Q: What does PET-MAD-S 1.6 (machine-learned potential) give for N6S2Sn6Te (space group P-31m)?
A: The shear modulus (Hill average) is 27.42 GPa, the Young's modulus (Hill average) is 76.71 GPa, the elastic constant C11 is 213.3 GPa, the elastic constant C12 is 107.7 GPa, the elastic constant C13 is 83.58 GPa and the elastic constant C33 is 174.2 GPa.

Q: What does SevenNet-l3i5 (machine-learned potential) give for AlGa7P4Sb4 (space group R3m)?
A: The shear modulus (Hill average) is 27.47 GPa, the Young's modulus (Hill average) is 70.74 GPa, the elastic constant C11 is 95.05 GPa, the elastic constant C12 is 37.52 GPa, the elastic constant C13 is 34.27 GPa and the elastic constant C33 is 97.09 GPa.